Computed values

SiBr₄ on clean CoSi₂(111) with a Si-Co-Si trilayer termination, intact molecule, surface coverage 0.91 nm^-2 | r2SCAN+rVV10 (remark: at best metastable, as a reacted form is lower in r2SCAN+rVV10) | shortest non-bonded adsorbate Br to surface Si distance: 3.94 Å | largest change in Br-Si bond length on adsorption: 0.003 Å